Calculated properties

Within transition-state theory on r2SCAN+rVV10 (no better than guessing on published processes), the initial uptake of GeH4 with no inhibitor on bare Si0.5Ge0.5(100), with buckled dimers (p(2×2)) versus amorphous SiO2 with 4.1 OH per nm² (precursor partial pressure 10 Pa) (remark: this method missed its lab check on sticking probabilities; first steps on ideal surfaces, not a film's selectivity; one patch of a glass that a learned potential made; the limits are for a further step that takes 1 s or no time; the reference surface relaxed to a lower form; the slab has a lower form; this approach missed its lab check on selectivity; uptake on bare SiGe may be too low) is found to have a lower limit of log10 of the uptake rate on bare SiGe over that on SiO2 (500 °C) of 8.6, a lower limit of log10 of the uptake rate on bare SiGe over that on SiO2 (600 °C) of 6.2, a upper limit of log10 of the uptake rate on bare SiGe over that on SiO2 (500 °C) of 9.9 and a upper limit of log10 of the uptake rate on bare SiGe over that on SiO2 (600 °C) of 8.8.